formula  symmetry  system  expt.  theory  remark  result
pyrochlore potassium tantalate  -  -  KTaO3 (cubic perovskite, Pm-3m): bulk modulus = 235 GPa (adiabatic)  DFT-r2SCAN  -  bulk modulus B_0 137 GPa
triclinic SbAs₇Cl₂₀  P1, triclinic  -  -  rev-vdW-DF2  -  magnetic moment 0.00 μB per atom
monoclinic VLa₃O₇  Cm, monoclinic  -  -  DFT-r2SCAN  -  enthalpy of formation -3.38 eV/atom
hexagonal Ti₂Zr  P6/mmm, hexagonal  (10-11)-oriented surface  -  DFT-r2SCAN  -  WF 3.75 eV
beta-BiI  C2/m  (40-1) surface  -  r²SCAN+rVV10  -  surface formation energy 0.16 J/m2
PmPd2In  Fm-3m  -  -  DFT-r2SCAN  -  density 9.74 g/cm³; energy relative to the most stable decomposition products 57 meV/atom; total DOS at the Fermi energy 0.58 per eV per atom
cubic Al₂Be₃Ce₃O₁₂  Ia-3d, cubic  -  -  DFT-r2SCAN  the crystal is unstable  −ΔE_rxn with H2O(s) 2.43 eV per molecule
tetragonal Pd₄NiO₅  P4₂/m, tetragonal  temperature: 300  -  Boltzmann equation in PET-OMat, on a structure that the potential relaxed and DFT didn't  without scattering by spins  MLIP-based phonon thermal conductivity in the b direction at 300 K from Boltzmann transport theory 40.22 W/mK; c-axis κ_lat at 300 K from Boltzmann transport with a machine-learned force field 47.76 W/mK
monoclinic PdNiZnO₄  P2/m, monoclinic  -  -  r²SCAN+U  -  enthalpy of formation -1.07 eV/atom
NaHoSe2  R-3m  carriers: electrons  -  PBEsol, with HSE06's band energies  -  best-axis electron mobility from a full-matrix-element calculation 55 cm2/V·s; basal-plane electron mobility (tetragonal, trigonal or hexagonal crystal) 55 cm2/V·s; electron mobility along the c axis 43 cm2/V·s; μ(m*_DOS/m_0)^(3/2) for electrons 70 cm2/V·s; electron transport lifetime τ_tr 14 fs; thermopower magnitude at an electron density of 10¹⁸ cm⁻³ from the same model 490 μV K⁻¹
orthorhombic NiV₃B₅  Cmcm, orthorhombic  -  -  DFT-PBEsol  -  density 5.96 g/cm³; energy relative to the most stable decomposition products 34 meV/atom; total DOS at the Fermi energy 0.43 per eV per atom
CuAl2-type NiTa₂  I4/mcm, tetragonal  -  -  DFT-r2SCAN  -  mean linear thermal expansion coefficient at 300 K within the full quasi-harmonic approximation (r2SCAN) 6.4 ×10⁻⁶ K⁻¹; absolute ratio of negative- to positive-Grüneisen mode contributions to thermal expansion at 300 K, calculated with r²SCAN 0.00 %; CTE-mismatch stress per kelvin on a Si substrate (r2SCAN CTE) 1.36 MPa/K
tetragonal Al₁₁Mn₁₃Cu₄Te₃₂  P-4, tetragonal  -  -  r²SCAN+rVV10, Reuss's bound at 300 K  -  r2SCAN Reuss-averaged bulk modulus at 300 K 39.3 GPa
orthorhombic cesium aluminate  Cmce, orthorhombic  -  -  r²SCAN0, of the electrons alone, at long wavelengths  -  optical birefringence 0.022; refractive index n 1.626
orthorhombic NbLiN₂  Pnma, orthorhombic  -  -  DFT-r2SCAN  -  average volume per atom 11.8 Å^3/atom
chalcopyrite ZnSiSb₂  -  -  -  G0W0 from r²SCAN (with r²SCAN's spin-orbit coupling added)  -  computed G0W0+SOC direct band gap 1.24 eV; computed minimum direct gap minus fundamental gap from G0W0 with spin-orbit coupling 0.18 eV